Simulation summary

Q: What does DFT (PBE) give for a freestanding sheet of TiSnSe₄?
A: The workfunction is 5.8 eV.

Q: What does hybrid DFT (HSE06) give for a sheet of HfSnS2Se2 (on the lattice of TiSnS2Se2) (remark: doubtful: this k-mesh is coarse for a metal)?
A: The workfunction is 6.1 eV.

Task: estimate the WC result for a freestanding sheet of SnMoS₂Se₂.
Answer: workfunction 5.5 eV

Q: What does r2SCAN+rVV10 give for a freestanding sheet of NbMoS₃Se (uniaxial ε = -1.5% along the shortest lattice translation) (remark: doubtful)?
A: The workfunction is 6.1 eV.

Task: estimate the hybrid DFT (HSE06) result for a freestanding sheet of TiSe₂ (remark: doubtful: this k-mesh is coarse for a metal).
Answer: workfunction 5.1 eV

Q: What does DFT (PBEsol) give for a sheet of MnFeSSe (-1.2% uniaxial strain in its plane, at right angles to a shortest lattice vector) (remark: doubtful)?
A: The workfunction is 4.5 eV.

Q: What does DFT (PBE) give for a freestanding sheet of WZrS₄ (-1% in-plane uniaxial strain perpendicular to the shortest lattice vector)?
A: The workfunction is 6.1 eV.

Task: estimate the DFT-LDA result for a freestanding sheet of VOCl.
Answer: workfunction 5.4 eV

Q: What does DFT (r2SCAN) give for a freestanding sheet of ReSSe (in the WSSe lattice) (remark: doubtful)?
A: The workfunction is 4.3 eV.

Task: estimate the DFT (PBEsol) result for a sheet of HfSTe (-1% biaxial strain in its plane).
Answer: workfunction 4.8 eV

Q: What does DFT (PBEsol) give for a sheet of VPBr (-1% biaxial strain in its plane) (remark: doubtful)?
A: The workfunction is 4.1 eV.

Task: estimate the DFT (PBE) result for a sheet of PdPtAsI (+1% biaxial strain in its plane) (remark: doubtful).
Answer: workfunction 4.8 eV

Task: estimate the DFT (PBE) result for a freestanding sheet of TaS₂.
Answer: workfunction 5.9 eV

Task: estimate the DFT (PBE) result for a freestanding sheet of WCSe.
Answer: workfunction 4.0 eV

Q: What does DFT (PBEsol) give for a freestanding sheet of ZrSnSe₄?
A: The workfunction is 5.8 eV.

Task: estimate the TPSS result for a freestanding sheet of C (strained +1% along both in-plane axes).
Answer: workfunction 4.2 eV

Q: What does DFT (PBE) give for a freestanding sheet of HfZrTe₂Se₂ (strained +1.6% along both in-plane axes)?
A: The workfunction is 4.8 eV.

Task: estimate the hybrid DFT (HSE06) result for a freestanding sheet of Co₂AsI (in the Fe₂AsI lattice) (remark: doubtful: this k-mesh is coarse for a metal).
Answer: workfunction 4.7 eV

Q: What does DFT (PBEsol) give for a sheet of NbWS4 (+3% biaxial strain in its plane)?
A: The workfunction is 6.0 eV.

Q: What does DFT-LDA give for a sheet of SnHfSSe3?
A: The workfunction is 6.2 eV.

Task: estimate the DFT (PBE) result for a freestanding sheet of ZrSiCSn (in the PbSiCSn lattice) (remark: doubtful).
Answer: workfunction 4.4 eV

Task: estimate the DFT (PBEsol) result for a sheet of MnPTe3 (+1.5% biaxial strain in its plane).
Answer: workfunction 4.4 eV

Q: What does DFT (PBE) give for a freestanding sheet of TaTiMo₂Se₈?
A: The workfunction is 5.5 eV.

Task: estimate the DFT (PBEsol) result for a freestanding sheet of NbSeTe (remark: doubtful).
Answer: workfunction 5.3 eV